Crystal; System; Functional; Remark; Distance from the Zr solute to the nearest Al atom [Å]; q_Bader of the Zr solute [e]; Hirshfeld magnetic moment on the Zr solute atom [μ_B]; Zr solute Voronoi volume [Å³]
Zr at the Al/TiN coincidence phase boundary with (111) planes facing each other and Ti-terminated TiN; most stable solute position, Γ = 1/0.90 atoms/nm², 13:12 interface supercell, twisted by 16.1°, TiN lattice strained -1.7% and -1.7%; r²SCAN; "an idealized interface, with no sites tried inside the TiN; may depend on the cell's size"; 2.81; 0.78; 0.00; 17.0